Computed values

CsSnSbBr6 [P312, trigonal] by PBEsol (remark: without LO-TO splitting) → highest zone-center phonon frequency 172 cm⁻¹
In2Al2AsSb3 [P1, triclinic] by PBEsol (remark: without LO-TO splitting) → highest zone-center phonon frequency 316 cm⁻¹
TiCoGe [Pnma, orthorhombic] by PET-OMat-S (machine-learned potential) (remark: without LO-TO splitting) → highest zone-center phonon frequency 309 cm⁻¹
Ir2Cu3 [R-3m, rhombohedral] by MACE-MPA-0 (machine-learned potential) (remark: without LO-TO splitting) → highest zone-center phonon frequency 228 cm⁻¹
TiCrC [R3m, rhombohedral] by MACE-MPA-0 (machine-learned potential) (remark: without LO-TO splitting) → highest zone-center phonon frequency 519 cm⁻¹
Sn3AsTe2 [I4/mmm, tetragonal] by MACE-MPA-0 (machine-learned potential) (remark: without LO-TO splitting) → highest zone-center phonon frequency 134 cm⁻¹
Sn2Si3C4Ge [Imm2, orthorhombic] by SevenNet-0 (machine-learned potential) (remark: without LO-TO splitting) → highest zone-center phonon frequency 793 cm⁻¹
TiTaNbMo6 [Fmm2, orthorhombic] by SevenNet-0 (machine-learned potential) (remark: without LO-TO splitting) → highest zone-center phonon frequency 193 cm⁻¹
Pt4Pd5Zn [Pmmm, orthorhombic] by PBEsol (remark: without LO-TO splitting) → highest zone-center phonon frequency 215 cm⁻¹
V4MoPt5 [P4/mmm, tetragonal] by MACE-MPA-0 (machine-learned potential) (remark: without LO-TO splitting) → highest zone-center phonon frequency 253 cm⁻¹
La3Pd [Pnma, orthorhombic] by SevenNet-l3i5 (machine-learned potential) (remark: without LO-TO splitting) → highest zone-center phonon frequency 108 cm⁻¹
Hf5In [P-62m, hexagonal] by MACE-MPA-0 (machine-learned potential) (remark: without LO-TO splitting) → highest zone-center phonon frequency 137 cm⁻¹
PdBiAs [P2_13, cubic] by PET-MAD-S 1.6 (machine-learned potential) (remark: without LO-TO splitting) → highest zone-center phonon frequency 193 cm⁻¹
Mg2HgZnTe4 [P3m1, trigonal] by PET-MAD-S 1.6 (machine-learned potential) (remark: without LO-TO splitting) → highest zone-center phonon frequency 284 cm⁻¹
HgBiAs [P3m1, trigonal] by PET-OMat-S (machine-learned potential) (remark: doubtful: it relaxed to a cell whose proportions differ from the given one's by over 8%; without LO-TO splitting) → highest zone-center phonon frequency 157 cm⁻¹
RuCo3Ni3 [R3m, rhombohedral] by SevenNet-0 (machine-learned potential) (remark: without LO-TO splitting) → highest zone-center phonon frequency 330 cm⁻¹
SrCaInN [Cmcm, orthorhombic] by PET-MAD-S 1.6 (machine-learned potential) (remark: without LO-TO splitting) → highest zone-center phonon frequency 427 cm⁻¹
MgScRhZn [F-43m] by PBEsol (remark: without LO-TO splitting) → highest zone-center phonon frequency 281 cm⁻¹
CrIrNi [P2_1/m, monoclinic] by PET-OMat-S (machine-learned potential) (remark: without LO-TO splitting) → highest zone-center phonon frequency 281 cm⁻¹
Zr6PtPd [I4/mmm, tetragonal] by MACE-MPA-0 (machine-learned potential) (remark: without LO-TO splitting) → highest zone-center phonon frequency 177 cm⁻¹
Li2SrAg2P2 [R-3m, rhombohedral] by PET-MAD-S 1.6 (machine-learned potential) (remark: without LO-TO splitting) → highest zone-center phonon frequency 385 cm⁻¹
CsNa2H3 [Immm] by PBEsol (remark: without LO-TO splitting) → highest zone-center phonon frequency 878 cm⁻¹
TiBi4 [P4/mcc, tetragonal] by PET-OMat-S (machine-learned potential) (remark: doubtful: it relaxed to a cell whose proportions differ from the given one's by over 8%; without LO-TO splitting) → highest zone-center phonon frequency 213 cm⁻¹
RbAgH2Br4 [I222, orthorhombic] by PBEsol (remark: without LO-TO splitting) → highest zone-center phonon frequency 962 cm⁻¹